Calculated properties

Y-Co-In compound Y₂CoIn₈ (space group P4/mmm, tetragonal) | r2SCAN meta-GGA | cell volume per atom: 22.9 Å3/atom